Simulation summary

| Formula | System | Theory | Remark | ΔQ (0/-1) [amu^½ Å] | Largest atom displacement on changing charge state, 0/-1 [Å] |
|---|---|---|---|---|---|
| baddeleyite-type HfO<sub>2</sub> | Hf-site Sc (Sc<sub>Hf</sub>), net spin 1 μB at charge 0 and 0 μB at charge -1 | HSE06 | the same atoms are lower as another defect | 2.96 | 0.15 |